According to LDA on r2SCAN+rVV10 geometries, a slab model of the tetragonal Hf0.5Zr0.5O2 (112) surface (P42/nmc, free-standing, 6 cation layers) (indexed on a 3.6 × 3.6 × 5.2 Å cell, Hf and Zr in alternate planes, bare) (remark: not checked against measurements) has a relative energy of the parent bulk polymorph, referenced to bulk monoclinic P21/c of 84.7 meV per cation.
According to one-shot HSE06 on r2SCAN+rVV10 orbitals and geometries, a polar o-phase (Pca21) ZrO2 (100) film with 2 layers of metal ions and vacuum on both sides (polar axis c, in-plane lattice relaxed, with areas as cut, bare) (remark: not checked against measurements) has a relative energy of the parent bulk polymorph, referenced to bulk monoclinic P21/c of 62.4 meV per cation.